| compound | space group | system | method | remark | result |
|---|---|---|---|---|---|
| AgIn2 | P4/nmm | - | vdW-DF-C09 | - | density of states N(E) averaged over approximately EF ± 0.2 eV 0.347 states/eV per atom |
| Ba2H8PdPt | C2/m | - | vdW-DF-cx | - | lowest q = 0 optical phonon frequency ν_opt (minus sign if imaginary) 53.67 cm^-1 |
| LaBiFe2O6 | R32 | - | r2SCAN meta-GGA | doubtful: the cell and its end members may not have kept one structure | ΔH_mix relative to LaFeO3 (R-3c) and BiFeO3 (R-3c) -1.516 meV per atom |
| copper(II) oxide | P42/mmc | +4.5% biaxial strain in the (100) plane, other dimensions held | HSE06 hybrid DFT | - | density of states N(E) averaged over approximately EF ± 0.2 eV 0.391 states/eV per atom; average Fermi velocity 3.789 10⁵ m/s; strain energy Es 48.20 meV per atom; avg. in-plane stress (+ = tension) 13.90 GPa |